Computed values

Within r²SCAN+rVV10, a vacuum-separated HfO2 (011) slab containing 7 cation planes and constructed from the nonpolar orthorhombic structure (space group Pbcn) (indexed on a 4.9 × 5.7 × 5.2 Å cell, bare) (remark: not checked against measurements) is found to have a surface stress f along the 4.90 Å cell axis (f > 0 for tension) of -2.73 N/m, a diagonal component of the surface stress tensor perpendicular to the 4.90 Å lattice vector (tension taken as positive) of -0.95 N/m and a shear surface stress abs(f12) (axis 1 along the 4.90 Å lattice vector) of 0.06 N/m.